Calculated properties

According to DFT (PBEsol), In5Ga3As8 in Pm has an energy relative to the Pmm2 ordering with 38% unlike pairs of 3.775 meV/atom.